Calculated properties

According to HSE06 hybrid DFT, a (001)-oriented Zr₄NbC₄ surface (No. 87) (7.0 Å slab) has a density of states within about 0.2 eV of the Fermi energy of 0.324 states/eV per atom.

According to HSE03, the (110) surface of CoNiSi (Pnma) (7.3 Å film) has a density of states within about 0.2 eV of the Fermi energy of 0.223 states/eV per atom, a spin polarization around the Fermi energy of 35.68 % and a maximum local spin moment of 1.778 μ_B.

According to DFT (PBEsol), the (110) surface of BaPdZnSb2 (P4/nmm) (9.5 Å film) has a density of states within about 0.2 eV of the Fermi energy of 0.428 states/eV per atom.

According to HSEsol, a (001)-oriented Y₃Te₂S₂ surface (No. 12) (7.2 Å slab) has a density of states within about 0.2 eV of the Fermi energy of 0.306 states/eV per atom.

According to DFT (PBEsol), a (110)-oriented ZrTi₂Nb₂N₅ surface (No. 107) (8.7 Å slab) has a density of states within about 0.2 eV of the Fermi energy of 0.423 states/eV per atom.

At the HSE06 hybrid DFT level, the (001) surface of Sc2ZrN3 (Immm) (14.3 Å film) shows a density of states within about 0.2 eV of the Fermi energy of 0.251 states/eV per atom.

At the BEEF-vdW level, a (110)-oriented Fe₄ZnGa surface (No. 12) (10.5 Å slab) shows a density of states within about 0.2 eV of the Fermi energy of 0.679 states/eV per atom, a spin polarization around the Fermi energy of -35.64 % and a maximum local spin moment of 2.675 μ_B.

At the r2SCAN meta-GGA level, a (110)-oriented Y₅ScCu₄ surface (No. 123) (7.3 Å slab) shows a density of states within about 0.2 eV of the Fermi energy of 1.100 states/eV per atom.

According to DFT (PBEsol), a (111)-oriented L12 DyAl₃ surface (7.3 Å slab) has a density of states within about 0.2 eV of the Fermi energy of 2.063 states/eV per atom, a spin polarization around the Fermi energy of -65.27 % and a maximum local spin moment of 4.793 μ_B.

According to DFT-LDA, SrYPt₂P₂ (No. 164) has a density of states within about 0.2 eV of the Fermi energy of 0.247 states/eV per atom.

At the HSE06 hybrid DFT level, a (100)-oriented Ti₃MoN₂ surface (No. 12) (12.7 Å slab) shows a density of states within about 0.2 eV of the Fermi energy of 0.351 states/eV per atom.

At the r2SCAN meta-GGA level, a (001) slab of YPt₄Ge (roughly 14 angstroms thick, using the ordered phase's crystallographic axes, outermost yttrium atoms replaced by lanthanum) shows a density of states within about 0.2 eV of the Fermi energy of 0.372 states/eV per atom.